Crystal	Symmetry	System	Functional	Remark	Result
single Al atom on freestanding monolayer h-BN with one B vacancy	-	adsorption minimum, periodically repeated 71-atom sheet	HSE06+rVV10 on r2SCAN+rVV10 geometries	-	ε_HOMO relative to E_vac on the atom's side -6.40 eV; energy of the lowest unoccupied state referenced to the atom-side vacuum level -1.39 eV
a single Co adatom on Cu(100) under 3% of biaxial tension	-	-	transition-state theory on PBEsol with r2SCAN+rVV10's prefactor	not checked against measurements; the prefactor is assumed, and may be tenfold off	site-exchange rate per path with a top-layer atom, 25 °C 29000 s⁻¹; site-exchange rate per path with a top-layer atom, 100 °C 1.3e+06 s⁻¹; site-exchange rate per path with a top-layer atom, 250 °C 9.1e+07 s⁻¹; site-exchange rate per path with a top-layer atom, 400 °C 9.8e+08 s⁻¹
supported Ir_3 cluster on Ru(0001) with a quarter-monolayer (2×2) adlayer of hcp-site O	-	most stable structure found, including reactions with the surface	r2SCAN+rVV10	it reacts with the surface, and a lower structure may well be missing; the slab's magnetism may be an artefact	d_min(Ir-Ir) in the cluster 2.45 Å; nearest-neighbor distance to a surface O atom 1.91 Å; total Bader charge of the cluster 0.18 e; sum of the Hirshfeld spin moments of the cluster atoms 0.0 μB; adhesion energy from a single-point free-cluster reference at the supported geometry (positive if bound) 11.50 eV
amorphous SiBCN with 8 at.% H (Si28B24N54C8H10 model)	-	reaction B-C + H2 → B-H + H-C of one molecule with one B-C bond, at one 1.42 Å bond picked for a low product, with the attacked B bonded to 1 N and 1 C, and the leaving C to 1 B and 2 Si at angles of 117° and 125° to the bond, in the product	r2SCAN+rVV10	the glass is a bond-switching model; other bonds change too; the attacked bond doesn't fully break	d(B–C) between the attacked and leaving atoms 1.62 Å; B···H separation of the attacked centre and the guest molecule's attacking atom 1.20 Å; distance between the molecule's attacking and transferred hydrogen atoms 3.20 Å; distance between the leaving C and the transferred H 1.11 Å
amorphous Si3N4 surface with 4.3 NH2 nm⁻² and 4.3 NH nm⁻²	-	hexanethiol adsorbed, 1.16 nm² of surface per supercell	transition-state theory on ωB97M-V//r2SCAN+rVV10	not checked against measurements; one patch of a glass that a learned potential made; the slab has a lower form	Arrhenius activation energy for molecular desorption (250 °C) 0.81 eV; log10 of the molecular desorption rate constant in s⁻¹ at 150 °C 8.2; log10 of the molecular desorption rate constant in s⁻¹ at 250 °C 10.1; log10 of the molecular desorption rate constant in s⁻¹ at 350 °C 11.3; log10 of the molecular desorption rate constant in s⁻¹ at 450 °C 12.2
amorphous-phase InGaZnO4	-	In atom (bonded to 5 O; to 6 O without the defect; 3.50 Å from the defect) at an O vacancy holding one H (charge -1; as H on metal; the missing O was bonded to 1 In, 2 Ga and 1 Zn; nearest metals Ga at 2.0 Å, Zn at 2.0 Å, Ga at 2.2 Å, In at 2.4 Å and Zn at 3.3 Å)	DFT-r2SCAN	such values missed their lab check, which had only other elements; a learned potential made the glass; it may ionize in a larger cell; metals trap two of the electrons, and in HSE06 such forms are almost never as stable as charge +1	¹¹⁵In quadrupolar coupling constant C_Q -220 MHz; quadrupole asymmetry parameter η 0.79
a free-standing (101) film of 8 cation layers cut from polar orthorhombic (Pca21) HfO2	-	polar axis c, with 3 NH3 taken up on each face per 36 Å² cell	LDA on r2SCAN+rVV10 geometries	not checked against measurements; includes the effect of the field from its faces' net charge; it may have no barrier to the lower form; only metastable	surface excess energy per unit area relative to the parent crystal and gaseous NH3 at 0 K, averaged over both sides 0.404 J m⁻²; total energy referenced to the bulk monoclinic (P21/c) crystal and isolated NH3 molecules at T = 0 K 163.2 meV per cation; mean NH3 uptake energy per molecule, relative to the adsorbate-free film (negative if downhill) -1.365 eV
the gas-phase reaction TiCp2I2 → TiCp2I + I	-	-	a collision-limit estimate on r2SCAN-D4//PBE0-D3(BJ)	not checked against measurements	upper bound on log10(k∞/s⁻¹) at 200 °C -2.8; upper bound on log10(k∞/s⁻¹) at 300 °C 0.7; upper bound on log10(k∞/s⁻¹) at 400 °C 3.2
gas-phase DEA reaction RhF2(OH) + e⁻ → RhF(OH) + F⁻	-	-	PBE0-D3(BJ)//ωB97X-D3(BJ)	not checked against measurements	thermochemical onset at 0 K -0.26 eV
gaseous ReCl2	-	name: rhenium dichloride	ωB97X-D3(BJ)	-	distance from central Re to ligand Cl 2.288 Å; Cl-Re-Cl bond angle 180 deg
free pair of neutral arsenic and cadmium atoms	-	lowest-energy spin-unrestricted solution found	scalar-relativistic Hartree-Fock	unlike r2SCAN's	Nα − Nβ at R = 0.35 Å 3; Nα − Nβ at R = 2 Å 3; Nα − Nβ at R = 2.2 Å 3
amorphous TiO2 surface with an OH density of 4.1 nm⁻²	-	HfCl4 adsorbed on a full inhibitor layer of trimethoxy(propyl)silane (bound by Si(nPr)(OMe)3 + H* → SiC5H13O2* + CH4O; 2.0 per nm²), less one molecule per cell,, 1.46 nm² of surface per supercell	transition-state theory on r2SCAN+rVV10	not checked against measurements; one patch of a glass that a learned potential made; with estimated vibrations	Arrhenius activation energy for molecular desorption (250 °C) 1.83 eV; log10 A (s⁻¹), molecular desorption, 250 °C 17.9; log10 of the molecular desorption rate constant in s⁻¹ at 150 °C -4.0; log10 of the molecular desorption rate constant in s⁻¹ at 250 °C 0.2; log10 of the molecular desorption rate constant in s⁻¹ at 350 °C 3.0
(101)-oriented α-cristobalite SiO2 with a single-silanol surface concentration of 4.9 × 10¹⁴ cm⁻²	-	Hf atom (in CH3Cl2HfO; bonded to O and 2 Cl, and to 2 O of the surface) of the adsorbed product of the step O-HfCl3* + MeOH → O-HfCl2(OMe)* + HCl (earlier: HfCl4 binds at O-H and loses Cl as HCl), at a coverage of 0.61/nm²	r2SCAN ΔSCF on r2SCAN+rVV10 geometries	its lab check passed, but had no case like this; its calibration, in a metal, may not carry over; the product may have lower forms; less sure for a transition metal in a compound	Hf 4f7/2 core-electron binding energy (CEBE) from the adsorbate-free substrate's vacuum level on a scale anchored to one measured line 22.81 eV
cubic boron arsenide	No. 216	Fe(B)	DFT-HSE06	this method missed its lab check	highest stable defect charge state 1 e; minimum stable charge state -1 e
GaN:La (16.7 cat%), layered hexagonal structure with the layers fixed flat	-	epitaxially strained to the (0001) plane of the wurtzite phase at -2% biaxial strain, single Ga40La8N48 SQS	DFT-PBEsol	not checked against measurements	a-axis lattice parameter 3.250 Å; cell parameter c 5.887 Å
intermediate in the aqueous oxidation of the Ge-Ge bond of GeHF2-GeH3 (a cluster model of germanium) by HO2⁻	-	3 further explicit waters, etchant at 1 mol/L, multistep oxidation; at this point: adduct	B3LYP-D4/C-PCM	-	interatomic distance r(Ge-Ge) for the bond to the departing group 2.431 Å; new Ge–O bond length 1.888 Å; angle between the newly bound group and the leaving group at the reaction center 115 deg
thermal Rh ALD (CpRh(COD) + H2) on Rh(211)	-	doses: 10 Pa for 2 s then 100 Pa for 10 s, with 5 s purges, cod: 1,5-cyclooctadiene	a mean-field microkinetic model on rev-vdW-DF2 (worse than guessing on published processes)	this model missed its lab check; every site acts as a step edge in the model; the precursor already loosens a ligand as it lands; the model has no sink for the precursor's carbon, so any that stays limits growth; no sign that the precursor is stable; rests on which adsorbates are assumed to crowd each other; the precursor may go on decomposing, so the real window may end far lower; the film may be impure	highest temperature of the ALD window, scanned from 50 to 400 °C 400 °C
gaseous Si(nBu)Cl3	-	name: butyltrichlorosilane	binary-encounter-Bethe (BEB) theory on Hartree-Fock orbitals with an ωB97M-V threshold	not checked against measurements	total ionization cross section at an incident electron energy of 12 eV 0.129 Å²; total ionization cross section at an incident electron energy of 15 eV 1.74 Å²; total ionization cross section at an incident electron energy of 20 eV 6.75 Å²; total ionization cross section at an incident electron energy of 30 eV 14.1 Å²; total ionization cross section at an incident electron energy of 50 eV 20.3 Å²; total ionization cross section at an incident electron energy of 70 eV 21.6 Å²
the aqueous cleavage of the Ga-N bond of [Ga(OH)3-NH2]⁻ (a cluster model of GaN in an alkali) by acid hydrolysis with H3O⁺	-	3 further explicit waters, etchant at 1 mol/L, hydrolysis	LC-ωPBE-D3(BJ)/SMD//B3LYP-D4	this method missed its lab check; the change with temperature is unreliable; the metal has fewer neighbors than in many solids, so may react far more easily than its film; the metal may hold too few waters; ωB97M-V's barriers on metals are below measured ones	base-10 logarithm of the per-bond Eyring rate in s⁻¹ at 80 °C and an etchant concentration of 1 mol L⁻¹ 6.5; base-10 logarithm of the per-bond Eyring rate in s⁻¹ at 160 °C and an etchant concentration of 1 mol L⁻¹ 7.7
wurtzite AlN doped with 4.17% Y on the cation sites	-	zero stress, one Al46Y2N48 special quasirandom structure (SQS)	DFT-PBEsol	-	ε11^S (static, ⊥ c) 8.63; c-axis static dielectric constant, strain-clamped 10.31
gas-phase dissociative electron attachment e⁻ + Hf(OMe)4 → Hf(OMe)3⁻ + OCH3	-	-	PBE0-D3(BJ)//ωB97X-D3(BJ)	not checked against measurements	thermochemical onset at 0 K 4.59 eV
hydroxylated alpha-phase Al2O3 (0001) with 15.3 × 10¹⁴ bridging OH groups per cm²	-	Br atom (bonded to B; accepting 2 H bonds from O; one of 3 alike) of intact adsorbed BBr3, at a coverage of 0.73/nm²	r2SCAN ΔSCF on r2SCAN+rVV10 geometries	its lab check passed, but had no case like this; a bond of the surface opens	Br 3d5/2 core-electron binding energy (CEBE) from the adsorbate-free substrate's vacuum level on a scale anchored to one measured line 73.54 eV
gas-phase W(CO)2(N2)⁺ production via e⁻ + W(CO)3(N2) → W(CO)2(N2)⁺ + CO + 2e⁻	-	-	PBE0-D3(BJ)//ωB97X-D3(BJ)	not checked against measurements	thermochemical onset at 0 K 10.30 eV
gaseous RuHF3	-	name: trifluorohydridoruthenium	r2SCAN-D4//ωB97X-D3(BJ)	not checked against measurements; a ground state's spin is unsure	vertical ionization energy 10.24 eV; IP_ad 10.06 eV; vertical electron affinity 1.31 eV; EA_ad 3.18 eV
gaseous SiFCl2	-	name: dichlorofluorosilyl radical	PBE0-D3(BJ)//ωB97X-D3(BJ)	-	IP_ad 8.26 eV
gas-phase reaction MoCl5(OMe) → MoCl5 + OMe	-	-	a collision-limit estimate on ωB97M(2)//PBE0-D3(BJ)	not checked against measurements	upper bound on log10(k∞/s⁻¹) at 200 °C -3.7; upper bound on log10(k∞/s⁻¹) at 300 °C 0.2; upper bound on log10(k∞/s⁻¹) at 400 °C 3.0
atomic nitrogen adsorbed as a layer on Al-terminated NiAl(100)	-	slab area 1.0 × 10⁻¹⁴ cm² per cell	rev-vdW-DF2	not checked against measurements	mean energy of formation per adsorbate from N2(g) at 1.0 per nm² -1.51 eV; mean energy of formation per adsorbate from N2(g) at 4.0 per nm² -1.57 eV
cubic carbon	No. 227	Nb(C)	DFT-HSE06	-	highest stable defect charge state 1 e; minimum stable charge state -1 e
otherwise H-covered Si(001)-2×1	-	reaction SnH2* → Sn* + H2(g) (elimination from an adsorbed fragment; the group's H leaves with one of its own H atoms) bridging neighbouring atoms of two dimers in one row (Si and Si), 2.36 nm² cell	r2SCAN+rVV10	-	change in outward dipole moment per cell from the initial surface to the transition state 0.01 e Å; net charge on the reacting Sn atom from Hirshfeld population analysis of the transition state 0.14 e; Δμz per cell (z outward, surface after the step minus surface before, any gaseous product removed) 0.02 e Å
rutile TiO2 with 2 Ti replaced by In and 2 by Sb in a supercell of 8 formula units	-	lowest arrangement found, stress-free, space group Cmmm, the ideal rutile cell's axes a ≤ b	DFT (LDA)	not checked against measurements	cell length a 4.646 Å; b lattice parameter 4.646 Å; unit-cell edge length c 3.060 Å; V_cell/Z 33.03 Å^3; maximum lattice angle deviation from 90° 0.4 deg
perovskite superlattice with SrTiO3 and LaScO3 layered parallel to the (111) plane	-	3/1 cation-plane stacking, zero stress, P1 symmetry, pseudocubic a ≤ b ≤ c	DFT-PBEsol	not checked against measurements; omits the quantum motion that keeps real SrTiO3 non-polar	average polar displacement of Ti along a 0.041 Å; avg. Ti polar shift ∥ b 0.038 Å; mean Ti polar displacement along the c axis 0.037 Å
sinoite (disilicon dinitride oxide)	-	O(N)–C(N) pair, charge +1, C1 symmetry, atom: the defect's C, with 3 Si as neighbours	PBEsol at r2SCAN's lattice	-	ωE (stiffest axis, all other atoms clamped) 933 1/cm